DFT results

crystal  space group  system  method  remark  formation energy [eV]
AlGa2P3  P3m1  neutral P monovacancy (next to 3 Al and 1 Ga), 24-atom cell, from the pure elements  PBEsol  doubtful: it includes the strain energy of another functional's geometry  3.86